Computed values

DFT-r2SCAN predicts that i-MAX Lu2Mo4Ga3C3 has a bulk modulus K of 168 GPa. DFT-r2SCAN predicts that tetragonal TiIr3Al2 in P4/mmm has a volume of 13.9 Å3/atom. DFT-r2SCAN gives hexagonal Y3Ni2RuAl3 in P-62m a formation energy from the elements of -0.56 eV/atom. r2SCAN+rVV10 with HSE06 band edges predicts that Ama2 Sr2SnS4(010) on R-3 MgTiO3(10-14) has a valence band offset of the film with respect to the substrate of 2.41 eV and a conduction band offset of the film with respect to the substrate of 0.732 eV. DFT-r2SCAN gives Ti3Ta5C4 in P21 a modulus of rigidity of 132 GPa and a Young's modulus (Y) of 334 GPa. r2SCAN+rVV10 predicts that the NaCl (100)/BaAgSb (11-20) interface has a separation work of 0.389 J/m^2, a minimum distance across the interface d_min of 2.84 Å and an interface dipole potential step ΔV of -0.751 eV. r2SCAN+rVV10 gives the RbErO2 (0001)/Sr2NI (0001) interface a separation work of 0.185 J/m^2, a minimum distance across the interface d_min of 3.68 Å and an interface dipole potential step ΔV of -2.17 eV. r2SCAN+rVV10 with HSE06 band edges gives TiN (100) on Sr3Ti2O7 (001) (remark: this method failed a lab check: a barrier's change between two metals on one substrate) a Schottky barrier Φ_n of 0.190 eV and a Schottky barrier Φ_p of 3.26 eV. r2SCAN+rVV10 gives the TiC (100)/HfTe2 (0001) interface a separation work of 0.426 J/m^2, a minimum distance across the interface d_min of 3.18 Å and a work function difference (film minus the substrate) of -0.296 eV. r2SCAN+rVV10 gives Fddd TiSi2(010) on Cmc21 Mg2PN3(100) a minimum distance across the interface d_min of 1.83 Å and an interface dipole potential step ΔV of 2.38 eV. r2SCAN+rVV10 gives a vertical MoTe2/WS2 heterostructure of monolayers an adhesion energy of 17.4 meV/Å², a d_int of 3.68 Å and a potential step due to the interface dipole of -0.0476 eV. HSE06 with spin–orbit coupling predicts that the junction between Ge and GaAs1−xSbx (x = 0.25), pseudomorphic on GaAs(110) (remark: this method failed a lab check: barrier for electrons) has a conduction band offset of the second layer with respect to the first layer of 0.0531 eV. HSE06 with spin–orbit coupling gives the junction between Si1−xGex (x = 0.40625) and Si1−xGex (x = 0.125), pseudomorphic on Si0.875Ge0.125(001) a conduction band offset of the second layer with respect to the first layer of -0.115 eV, a valence band offset of the first layer with respect to the second layer of 0.295 eV, a calculated energy gap of the first layer of 0.892 eV and a calculated energy gap of the second layer of 1.07 eV. r2SCAN+rVV10 with HSE06 band edges gives the CdO (100)/GaP (100) interface a valence band offset of the film with respect to the substrate of -1.20 eV and a conduction band offset of the film with respect to the substrate of -2.54 eV. r2SCAN+rVV10 with HSE06 band edges predicts that monolayer HfSe2 on Ru(0001) (remark: this method failed a lab check: a barrier's change between two contacts, against spectra) has a Schottky barrier Φ_n of 0.266 eV and a Schottky barrier Φ_p of 0.870 eV. r2SCAN+rVV10 gives the SrF2 (110)/KZnF3 (110) interface a separation work of 0.629 J/m^2, a minimum distance across the interface d_min of 2.41 Å and an interface dipole potential step ΔV of -1.79 eV. r2SCAN+rVV10 gives single-layer MoTe2 in contact with Mo (111) an unrelaxed separation energy per unit area of 1.63 J/m^2, an interlayer spacing at the contact of 2.13 Å, a contact work function of 4.05 eV and a shift of the vacuum level caused by the 2D overlayer of 0.187 eV. r2SCAN with HSE06's edges predicts that tetragonal Ni2BeZn in P4/mmm (partner: GaN(10-10), face: (1 0 0)) has an n-type Schottky barrier height on GaN(10−10) (r2SCAN with HSE06 band edges) of 1.48 eV and a p-type Schottky barrier height on GaN(10−10) (r2SCAN with HSE06 band edges) of 1.72 eV. r2SCAN+rVV10 predicts that I4/mmm NbPd3(001) on P42/mnm GeO2(100), fit 2 has a minimum distance across the interface d_min of 1.79 Å and an interface dipole potential step ΔV of -0.982 eV. r2SCAN+rVV10 gives Fm-3m LaBi(100) on Fm-3m KBr(100), fit 2 a minimum distance across the interface d_min of 3.39 Å and an interface dipole potential step ΔV of 0.830 eV. r2SCAN+rVV10 with HSE06 band edges gives the ZnSiN2 (010)/GeAsSe (001) interface a valence band offset of the film with respect to the substrate of -0.232 eV and a conduction band offset of the film with respect to the substrate of 2.37 eV. DFT-r2SCAN predicts that tetragonal Zn8TeSe2S5 in I-4 has an ε_elec from r2SCAN of 6.01. r2SCAN+rVV10 with HSE06 band edges gives P-3m1 Ag2F(10-10) on R-3c Al2O3(11-23) (remark: this method failed a lab check: a barrier's change between two metals on one substrate) a Schottky barrier Φ_n of 5.64 eV and a Schottky barrier Φ_p of 2.55 eV. a fit to the RPA's screening (on r2SCAN's bands) gives Y2IrTaO7 in Imma an inverse range of the dielectric screening of 1.43 Å⁻¹.